Computed values

With LDA, we obtain for an atomically thin sheet of hexagonal BP (space group P6₃/mmc) (N = 3 layers) a conduction band minimum below the vacuum level of 5.29 eV.

Calculations on an atomically thin sheet of rhombohedral In₂SSe (space group R3m) (N = 4 layers) with HSE06@PBE (remark: doubtful) yield a conduction band minimum below the vacuum level of 4.31 eV.

Calculations on an atomically thin sheet of monoclinic GaInSe₂ (space group Pm) (N = 2 layers) with r2SCAN+D3(BJ)-ATM yield a conduction band minimum below the vacuum level of 4.22 eV.

With GGA-PBE, we obtain for trigonal O₂Sn(101̄0) surface (space group P3₁21) (10.6 Å slab) a conduction band minimum below the vacuum level of 6.29 eV. Experimentally, O2Sn (P42/mnm) has an electron affinity of 4.3 eV.

Calculations on an atomically thin sheet of rhombohedral Br₃V (space group R3̄) (layer count 1) with HSE06 yield a conduction band minimum below the vacuum level of 4.98 eV.

Calculations on a sheet of Zr2N2ClBr (space group R3m) (3 layers) with LDA (remark: doubtful) yield a conduction band minimum below the vacuum level of 5.67 eV.

With PBE+D3(BJ), we obtain for a sheet of Nb2SeS3Br4 (space group Cm) (2 layers) a conduction band minimum below the vacuum level of 4.22 eV.

With PBE0@PBE, we obtain for orthorhombic AlGaN₂(010) surface (space group Pmc2₁) (5.4 Å slab) a conduction band minimum below the vacuum level of 2.79 eV.